{"compound": "the 180° domain wall on (10-10) in wurtzite InN", "system": "the zigzag inversion boundary IDB*, at -2% biaxial strain across the polar axis", "method": "r2SCAN+rVV10", "remark": "this method missed its lab check; one structure has almost no gap", "lattice expansion perpendicular to the wall plane [pm]": 6}